First-principles data

r²SCAN+rVV10 gives a hexagonal Re(10-11)/monoclinic YTaO4(001) stack a minimum interfacial distance of 1.99 angstrom and an interface dipole (ID) of 0.794 eV.

r²SCAN+rVV10 predicts that a cubic TiRe(100)/cubic FeCo(110) stack has an ideal work of separation of 5.02 J/m², a minimum interfacial distance of 2.41 angstrom and a contact potential difference V_CPD of -0.210 eV.

r²SCAN+rVV10 with HSE06 band edges predicts that tetragonal Ba4As2O(001)/SiO2(001) (I-42d), fit 3 has a VBO (Ba4As2O − SiO2) of 6.07 eV and a CBO (Ba4As2O − SiO2) of -0.628 eV.

r²SCAN+rVV10 gives a hexagonal Re(10-10)/tetragonal InGaSb2(100) [zincblende (110)] stack (remark: this method failed a lab check: work of separation) an ideal work of separation of 2.23 J/m².

r²SCAN+rVV10 predicts that bilayer Ta2PdSe6 has a normal stiffness Kn of 60.2 GPa/nm, a tangential interface stiffness (Kt) of 21.9 GPa/nm and a gap between the layers' outermost nuclei of 2.39 angstrom.

HSE06 + SOC predicts that the CdS/Hg0.625Zn0.1875Mg0.1875S heterojunction grown on InP(110) has a CBO (Hg0.625Zn0.1875Mg0.1875S − CdS) of -0.510 eV, a VBO (CdS − Hg0.625Zn0.1875Mg0.1875S) of -0.300 eV, a calculated bandgap of CdS of 2.09 eV and a calculated bandgap of Hg0.625Zn0.1875Mg0.1875S of 1.28 eV.

r²SCAN+rVV10 predicts that BaZrN2 (space group P4/nmm) has a density of 5.89 g/cm3, a formation energy with respect to competing phases of -135 meV/atom and an E_coh per atom of 6.05 eV per atom.

r²SCAN+rVV10 with HSE06 band edges predicts that cubic AlAs(110)/trigonal CaI2(0001) has a VBO (AlAs − CaI2) of 1.35 eV and a CBO (AlAs − CaI2) of -0.953 eV.

r²SCAN+rVV10 predicts that a cubic YSb(100)/rhombohedral CaCN2(01-12) stack has a minimum interfacial distance of 2.30 angstrom and an interface dipole (ID) of 1.22 eV.

r²SCAN+rVV10 gives an orthorhombic LaOS(110)/cubic SrS(100) stack, fit 2 an ideal work of separation of 0.553 J/m², a minimum interfacial distance of 2.50 angstrom and an interface dipole (ID) of -0.537 eV.

DFT (r2SCAN) gives cubic perovskite BaNbO3 (space group Pm-3m) a calculated E_gap of 0.0 eV.

DFT (r2SCAN) gives ZnAlAsS (space group Pmn21) a density of 3.91 g/cm3, a formation energy with respect to competing phases of 1 meV/atom and an E_coh per atom of 3.52 eV per atom.

r²SCAN+rVV10 gives Pn-3m SiC2N4(100) on I4/mmm Ca4P2O(001) an ideal work of separation of 0.696 J/m², a minimum interfacial distance of 1.91 angstrom and an interface dipole (ID) of 2.45 eV.

DFT (r2SCAN) gives the a-Ho0.6Si0.4O1.7/4H-SiC insulator-semiconductor interface (remark: a learned potential made the glass) a gate dielectric density of 6.10 g/cm3 and an optical permittivity of the dielectric of 3.10.

r²SCAN+rVV10 predicts that an orthorhombic Ba2ZnBi2(110)/rhombohedral NaYS2(0001) stack has an ideal work of separation of 0.740 J/m², a minimum interfacial distance of 2.94 angstrom and an interface dipole (ID) of 1.57 eV.

HSE06 + SOC predicts that GaAs0.6875P0.25Sb0.0625/MgS0.8125Se0.1875 on Ge(110) has a VBO (GaAs0.6875P0.25Sb0.0625 − MgS0.8125Se0.1875) of 2.36 eV, a calculated bandgap of GaAs0.6875P0.25Sb0.0625 of 1.36 eV and a calculated bandgap of MgS0.8125Se0.1875 of 4.12 eV.

r²SCAN+rVV10 predicts that Pm-3m HoHg(100) on Fm-3m YSe(100) has an ideal work of separation of 1.46 J/m², a minimum interfacial distance of 2.87 angstrom and a contact potential difference V_CPD of 0.801 eV.

DFT (r2SCAN) predicts that an Ir3Ag/a-Al2O3 gate stack (remark: a learned potential made the glass; this method failed a lab check: effective work function on HfO₂) has an eWF of 4.48 eV.

G0W0@r²SCAN, before the exciton gives Ca2Pb3O8 (space group R-3m) a calculated G₀W₀ quasiparticle gap (excitonic effects neglected) of 2.52 eV.

r²SCAN+rVV10 predicts that a cubic CsH(110)/tetragonal CuInS2(110) stack has an ideal work of separation of 1.04 J/m², a minimum interfacial distance of 1.77 angstrom and an interface dipole (ID) of -1.86 eV.

r²SCAN+rVV10 with HSE06 band edges gives orthorhombic Na2PtO2(010)/orthorhombic CaCl2(110), fit 2 a VBO (Na2PtO2 − CaCl2) of 2.37 eV and a CBO (Na2PtO2 − CaCl2) of -1.48 eV.

r²SCAN+rVV10 with HSE06 band edges gives Pm-3m Mg3NF3(100) on Fd-3m Si(100) a VBO (Mg3NF3 − Si) of -3.08 eV and a CBO (Mg3NF3 − Si) of 1.29 eV.

r²SCAN+rVV10 gives P6/mmm TaB2(0001) on Fdd2 PdF4(100) a minimum interfacial distance of 1.88 angstrom.

DFT (r2SCAN) gives PdIn on InAlP2(001) an interfacial energy σ of 0.784 J/m².

r²SCAN+rVV10 predicts that Cu3SnTe4 (space group I-42m) has a density of 6.27 g/cm3, a formation energy with respect to competing phases of -9 meV/atom, an E_coh per atom of 3.39 eV per atom and a density of states at the Fermi level of 0.39 per eV per atom.

r²SCAN+rVV10 with HSE06 band edges predicts that the tetragonal VNi3(001)/tetragonal BaWO4(112) interface, fit 2 (remark: this method failed a lab check: a barrier's change between two metals on one substrate) has an n-type barrier height of 1.37 eV and a p-type barrier height of 4.84 eV.

r²SCAN+rVV10 predicts that calcite-type CaCO3(10−14) covered by Au(111) has an interface distance d_int of 2.56 angstrom.

r²SCAN+rVV10 gives a cubic CdTe(110)/hexagonal InGaO3(10-12) stack an ideal work of separation of 0.626 J/m², a minimum interfacial distance of 2.18 angstrom and an interface dipole (ID) of -0.792 eV.

DFT (r2SCAN) predicts that φ-AgIn2 (space group I4/mcm) has a shear modulus μ of 19 GPa and a tensile modulus of 51 GPa.

r²SCAN+rVV10 with HSE06 band edges gives orthorhombic HfGeTe4(010)/cubic CaF2(110) a VBO (HfGeTe4 − CaF2) of 4.54 eV and a CBO (HfGeTe4 − CaF2) of -4.31 eV.

r²SCAN+rVV10 with HSE06 band edges predicts that orthorhombic AlGaN2(010) [wurtzite (10-10)]/tetragonal YVO4(110) has a VBO (AlGaN2 − YVO4) of 2.34 eV and a CBO (AlGaN2 − YVO4) of 2.27 eV.

r²SCAN+rVV10 with HSE06 band edges gives PtSeTe on SnSe2 (remark: unreliable, as it has next to no gap; this method failed a lab check: barrier for holes) a VBO (SnSe2 − PtSeTe) of -1.35 eV.